Simulation summary

Within rMS-RPBEl, Zr$_{3}$Se (I$\bar{4}$) (remark: doubtful: it includes the strain energy of another functional's geometry) is found to have a formation energy of -0.7 eV per atom.